r²SCAN run on Ti3MoC3 (space group Cmcm), dilute Ge solute finished: solution energy of Ge on the C site = 2.93 eV, heat of solution of germanium on the carbon sublattice at the solubility limit = 3.71 eV, volume change per Ge atom substituting for C = 14.2 Å³